First-principles data

With r2SCAN+rVV10, we obtain for the (001) surface of K2CdSb(SH)S3 (P-1) (ending in H over S, K and Cd, from the bulk band edges) an electron affinity of 2.5 eV.
With r2SCAN, we obtain for the (011̄2) face of rhombohedral La₄Ti₃O₁₂ (R3̄) (TiO-terminated, with O beneath, from the bulk band edges) an electron affinity of 2.3 eV.
Calculations on the (001) face of monoclinic Cs₂NaCo(CN)₆ (P2₁/c) (N-terminated, with a half-occupied layer of Cs and C beneath, from the bulk band edges) with HSE06 yield an electron affinity of 1.1 eV.
Calculations on the (110) face of orthorhombic Ba₃P₄ (Fdd2) (P-terminated, with Ba beneath, from the bulk band edges) with r2SCAN+rVV10 yield an electron affinity of 2.5 eV.
With r2SCAN, we obtain for the (101̄1) face of trigonal Ba₂H₃Br (P3̄m1) (terminated by a half-occupied layer of H, with H and Ba beneath, from the bulk band edges) an electron affinity of 1.4 eV.
With HSE06, we obtain for the (001) surface of Na(H3PO4)(H2PO4) (P21/c) (ending in H (out of HO2) over O (out of PO), H, O, P (out of PO), 2 O (out of HO2) and HO2, from the bulk band edges) an electron affinity of 0.7 eV.
With HSE06, we obtain for the (101̄1) face of rhombohedral Li₂MoO₄ (R3̄) (terminated by O (out of LiO), with Li, Li, O, Mo, O, O and O beneath, from the bulk band edges) an electron affinity of 2.8 eV.
Calculations on the (001) face of Co2Si-type Sr₂Ge (Sr-terminated, with Ge beneath, from the bulk band edges) with r2SCAN yield an electron affinity of 1.8 eV.
Calculations on the (001) face of laurionite-type Ba(OH)I (I-terminated, with H beneath, from the bulk band edges) with r2SCAN+rVV10 yield an electron affinity of 1.6 eV.
Calculations on the (010) face of triclinic MgMo₃S₄ (P1̄) (S-terminated, with S and Mg beneath, from the bulk band edges) with HSE06 yield an electron affinity of 3.3 eV.
With HSE06, we obtain for the (110) face of monoclinic Rb₂ZrMo₃O₁₂ (C2/c) (terminated by O (out of RbMoO), with 2 O, RbMo (out of RbMoO) and RbO beneath, from the bulk band edges) an electron affinity of 3.7 eV.
Calculations on the (10-1) surface of Bi3SbTe6 (P21/m) (ending in Te over Bi, from the bulk band edges) with HSE06 yield an electron affinity of 4.4 eV.
With HSE06, we obtain for the (001) face of triclinic ordered Hf₀.₈₇₅Zr₀.₁₂₅O₂ (P1) (terminated by 2 O, with 2 O, 2 Hf, 2 Hf, 2 O, 2 O, 2 O, 2 O and HfZr beneath, from the bulk band edges) an electron affinity of 2.9 eV.
With r2SCAN+U, we obtain for the (011̄1) face of trigonal Al₄Cr₂O₉ (P3̄c1) (terminated by a half-occupied layer of O, with Al, a half-occupied layer of O and O beneath, from the bulk band edges) an electron affinity of 2.4 eV.
Calculations on the (112̄0) face of hexagonal La(OH)₃ (P6₃/m) (terminated by 2 H, with O and O beneath, from the bulk band edges) with HSE06 yield an electron affinity of 1.0 eV.
Calculations on the (010) face of triclinic In₂CrTiF₈ (P1̄) (terminated by a half-occupied layer of In, with 2 F beneath, from the bulk band edges) with r2SCAN+U+rVV10 yield an electron affinity of 3.0 eV.
With r2SCAN, we obtain for the (101̄1) face of rhombohedral K₂Sn(NH₂)₆ (R3̄) (H-terminated, with NH₂ beneath, from the bulk band edges) an electron affinity of 1.7 eV.
With HSE06, we obtain for the (001) face of tetragonal MgGa₂SnAs₄ (I4̄2m) (terminated by a half-occupied layer of Ga, with 2 As beneath, from the bulk band edges) an electron affinity of 4.0 eV.
Calculations on the (100) face of orthorhombic perovskite LaTmO₃ (terminated by 2 O, with LaO beneath, from the bulk band edges) with r2SCAN (remark: 4f levels left out) yield an electron affinity of 0.9 eV.
With r2SCAN, we obtain for the (001) face of monoclinic SbO(PO₄) (C2/c) (terminated by a half-occupied layer of Sb, with O beneath, from the bulk band edges) an electron affinity of 4.2 eV.
Calculations on the (010) face of triclinic Hg₂(H₄TeO₆)(H₆TeO₆)·2H₂O (P1̄) (O-terminated, with H (out of HO), H, O (out of HO), O, H (out of HO), H₂Te, O (out of HO) and O beneath, from the bulk band edges) with HSE06 yield an electron affinity of 2.7 eV.
With r2SCAN, we obtain for the (100) face of YAG (Y₃Al₅O₁₂) (terminated by a half-occupied layer of YAl, with 2 O beneath, from the bulk band edges) an electron affinity of 1.8 eV.
With r2SCAN+U, we obtain for the (0001) face of rhombohedral SrMoF₆ (R3̄) (Sr-terminated, with 3 F beneath, from the bulk band edges) an electron affinity of 4.1 eV.
With r2SCAN, we obtain for the (010) face of monoclinic Na₃(HSO₄)(SO₄) (P2₁/c) (terminated by a half-occupied layer of Na, with O beneath, from the bulk band edges) an electron affinity of 0.3 eV.
With r2SCAN, we obtain for the (101) face of tetragonal BaWO₄ (Ba-terminated, with O beneath, from the bulk band edges) an electron affinity of 0.7 eV.
With HSE06, we obtain for the (001) face of orthorhombic CaFe₅O₇ (Cmcm) (Fe-terminated, with O beneath, from the bulk band edges) an electron affinity of 3.7 eV.
Calculations on the (134̄1) face of rhombohedral Sc₇CBr₁₂ (R3) (terminated by 3 Br (out of CBr₁₂), with Sc, 3 Sc, CBr₉ (out of CBr₁₂) and 3 Sc beneath, from the bulk band edges) with r2SCAN+rVV10 yield an electron affinity of 3.6 eV.
Calculations on the (110) face of double perovskite Ba₂CaMoO₆ (terminated by 2 O, with Ba₂CaMoO₂ beneath, from the bulk band edges) with HSE06 yield an electron affinity of 2.9 eV.
Calculations on the (110) face of orthorhombic TlFe₂Se₂ (Cmcm) (Se-terminated, with Tl beneath, from the bulk band edges) with r2SCAN yield an electron affinity of 3.8 eV.
Calculations on the (010) face of orthorhombic PdP₂O₆ (Pmna) (terminated by a half-occupied layer of Pd, with 2 O beneath, from the bulk band edges) with r2SCAN yield an electron affinity of 5.1 eV.
With r2SCAN, we obtain for the (001) face of monoclinic Ag₂PO₃F (C2/c) (terminated by a half-occupied layer of Ag, with F beneath, from the bulk band edges) an electron affinity of 5.2 eV.
With r2SCAN+rVV10, we obtain for the (101) face of orthorhombic LiSrBi (Pnma) (Li-terminated, with Bi beneath, from the bulk band edges) an electron affinity of 2.7 eV.